DFT results

[PBEsol] Hf3Zr3N [R3]: formation enthalpy = -0.59 eV per atom
[r²SCAN+D4] AcTeBr [P4/nmm]: formation enthalpy = -2.13 eV per atom
[r2SCAN] Ti2NbBi [Ama2]: formation enthalpy = -0.13 eV per atom
[r²SCAN+rVV10] La4O4Se3 [Cm], spin polarisation off: formation enthalpy = -3.16 eV per atom